Calculations on TiAu2In [P4/mmm, tetragonal] with HSE06 (remark: without LO-TO splitting) yield a top optical phonon of 222 cm⁻¹.